DFT results

* ordered Ga0.75Al0.25N in P-43m, No. 215, (001)-plane biaxial strain: +2%, cell clamped out of plane: DFT (PBEsol) lowest optical phonon frequency at Γ (imaginary shown as negative) 186.4 cm^-1, average high-frequency dielectric constant 5.717, n_∞ (orientational average) 2.391
* AlB2-type YB2, under uniaxial strain of -1% in the [11-20] direction: PET-MAD-S 1.6 (machine-learned potential) lowest optical phonon frequency at Γ (imaginary shown as negative) 322.5 cm^-1